DFT results

[RPBE on rescaled r²SCAN geometries] Rh (Fm-3m), Al_Rh-H_i pair, 108-site supercell, pair separation 4.25 Å, 1 common host neighbor, H coordinated by 6 Rh (remark: not checked against measurements): binding energy (positive if they attract) = 0.014 eV
[r²SCAN+rVV10] fluorinated wurtzite ZnO(10-10) with 11.9 F per nm², surface Zn atom (bonded to 3 F and O, and to Cl of the adsorbate; 1.4 Å below the adsorbate-free surface's top heavy atom) beside reacted SiH2Cl2 (split into ClFH2Si (with F from the slab, with no bond to the surface) and Cl (on Zn)), at a coverage of 0.75/nm² (remark: the surface is metastable, as it has a lower form; other products may be lower): shortest bond length Zn-F = 1.94 Å, longest bond length Zn-F = 2.17 Å, bond length Zn-O = 2.02 Å, bond length Zn-Cl (to the adsorbate) = 2.31 Å
[r²SCAN] amorphous In-Ga-Zn oxide (In:Ga:Zn = 2:3:1), O atom (bonded to 2 In and 2 Ga; to 1 In and 2 Ga without the defect; 2.94 Å from the defect) at an O vacancy holding one H (charge +1; as H on metal; the missing O was bonded to 1 In, 2 Ga and 1 Zn; nearest metals Ga at 1.8 Å, Zn at 2.2 Å, In at 2.4 Å, Ga at 3.1 Å and Zn at 3.5 Å) (remark: such values missed their lab check; a learned potential made the glass; includes a lasting rearrangement of the glass): quadrupole coupling C_Q of ¹⁷O = 2.74 MHz, field-gradient asymmetry η = 0.57
[r²SCAN] near-interface V_Ga-H defect in a pseudomorphic Al0.25Ga0.75N/GaN(0001) heterostructure, 4.2 Å into the Al0.25Ga0.75N from interface 1, the Ga face, (0001), of GaN against Al0.25Ga0.75N (remark: one site in one model; not checked against measurements): binding energy (positive if bound) relative to a free H atom (charge 0 before and after) = 4.72 eV, binding energy (positive if bound) relative to a free H atom (charge -1 before and after) = 4.83 eV, binding energy (positive if bound) relative to a free H atom (charge -2 before and after) = 4.93 eV, binding energy (positive if bound) relative to a free H atom (Fermi level at mid-gap of GaN) = 4.83 eV, binding energy (positive if bound) relative to a free H atom (Fermi level at the CBM of GaN) = 4.26 eV
[r²SCAN+rVV10] anatase-type TiO2 with Ti-site co-doping by 1 In and 1 Ta per 16 formula units, lowest-energy configuration found, zero stress, space group Pm (remark: not checked against measurements): mean bond length of Ti = 1.949 Å, effective coordination number of Ti = 5.9, mean bond length of In = 2.089 Å, effective coordination number of In = 5.8, mean bond length of Ta = 1.962 Å, effective coordination number of Ta = 5.8
[HSE06] zircon (ZrSiO4), H interstitial (H_i), charge 0, spin 1/2, about C1 symmetry, nucleus: O with 1 Si at 1.61 Å and 2 Zr at 2.19 Å, 2.19 Å from the atom with the most spin (remark: this charge is never the stable one): principal ¹⁷O hyperfine value (smallest in size) = 0.85 MHz, principal ¹⁷O hyperfine value (middle in size) = 7.34 MHz, principal ¹⁷O hyperfine value (largest in size) = 7.77 MHz, core-polarization part of the isotropic ¹⁷O hyperfine coupling = 0.93 MHz
[r²SCAN] Nb atom dissolved interstitially in amorphous Ti47N33O20, inserted into the largest voids, then relaxed, average over sites (remark: not checked against measurements; a learned potential made the glass; the glass settled further at some sites): solution energy (against bulk Nb) = 0.54 eV
[r²SCAN] fluorine diffusion along the Σ5 (310)[001] symmetric tilt grain boundary in fcc copper (remark: this method missed its lab check): segregation energy from its most stable site in bulk Cu (negative if bound) = -1.10 eV
[one-shot HSE06 on r²SCAN+rVV10 orbitals and geometries] a free-standing (110) film of 6 cation layers cut from tetragonal (P42/nmc) ZrO2, indexed on a 3.6 × 3.6 × 5.2 Å cell, with 1 × (3 O replaced by 2 N) on each face per 26 Å² cell (remark: this method missed its lab check; it may have no barrier to the lower form; only metastable; the k-mesh can miss a band edge): ionisation energy (from the bulk band edge, mean of both faces) = 9.00 eV
[r²SCAN+rVV10] parallel bilayer of GaSe-type GaTe with its upper layer shifted 5/12 of the cell's long diagonal from AbbA AbbA stacking, sites lettered from the bottom, anions in capitals, AbbA BccB is at 1/3 (remark: not checked against measurements): energy relative to AbbA BccB stacking = 10.11 meV per unit cell, interlayer spacing between the facing atomic planes = 3.628 Å, electrostatic potential step (vacuum above minus below) = -25.5 mV
[r²SCAN] C DB backed by three Si atoms near the interface of SiO2 with the polar faces of 4H-SiC, interface model 3, 0.8 Å into the 4H-SiC from interface 2, the C face, (000-1), of 4H-SiC against SiO2, total charge +1, reaction: C-H + H in a bond of the channel → bare C + H2 (remark: one path at one site in one model; the bonds that change differ from those named; a lower spin state wasn't relaxed; the same calculation in HSE06 missed its lab check): energy of the initial state relative to the neutral dangling bond alone, H2 in the gas and a hole at the valence edge of 4H-SiC = -1.35 eV, energy of the final state relative to the neutral dangling bond alone, H2 in the gas and a hole at the valence edge of 4H-SiC = 0.39 eV
[LAK ΔSCF on r²SCAN geometries] amorphous phase of In-Ga-Zn-O with 3:1:1 cation stoichiometry, O atom (neighbours Ga at 1.85 Å (which has 4 O), In at 2.08 Å (6 O), In at 2.14 Å (5 O), In at 2.59 Å (5 O)), pristine, quenched model 8 (remark: not checked against measurements; a learned potential made the glass): core-level O 1s binding-energy shift (relative to its element's mean in the defect-free film) = 0.68 eV
[ωB97X-D3(BJ)] the gas-phase abstraction GeH4 + O → GeH3 + OH: O-H distance (new bond in the second product) = 0.98 Å, O-H Mayer bond order (new bond in the second product) = 0.99, Hirshfeld charge on the O in the second product = -0.17 e
[LDA on r²SCAN+rVV10 geometries] a free-standing (011) film of 8 cation layers cut from polar orthorhombic (Pca21) HfO2, polar axis c, with 2 × (O replaced by 2 F) on each face per 37 Å² cell (remark: not checked against measurements; includes the effect of the field from its faces' net charge; the bare film is only metastable): energy change from the bare film (per O replaced by 2 F, taking up HF and giving off H2O, negative if favorable) = -2.476 eV
[ωB97M-V//r²SCAN+rVV10] β-ZrF4 (100) surface, reaction Zr(OH)* + 3 F* → Zr vacancy + ZrF3(OH)(g) at a top Zr atom (originally bonded to 6 F), periodic surface cell, 1.54 nm² in area (remark: not checked against measurements): desorption energy of the etch product = 3.71 eV
[r²SCAN] 2H-AlN, native N interstitial neighboring a Zr atom occupying an Al lattice site (N_i–Zr_Al), net charge 0 e (remark: such values missed their lab check, which had only other elements): initial-state Al 2p binding-energy shift from the perfect crystal (one atom 2.4 Å from the defect's centre) = -0.13 eV, initial-state Al 2p binding-energy shift from the perfect crystal (one atom 2.5 Å from the defect's centre) = -0.44 eV, initial-state Al 2p binding-energy shift from the perfect crystal (one atom 2.9 Å from the defect's centre) = -0.03 eV, initial-state Al 2p binding-energy shift from the perfect crystal (one atom 3.0 Å from the defect's centre) = -0.45 eV, initial-state Al 2p binding-energy shift from the perfect crystal (one atom 3.6 Å from the defect's centre) = 0.03 eV, initial-state Al 2p binding-energy shift from the perfect crystal (one atom 3.8 Å from the defect's centre) = 0.16 eV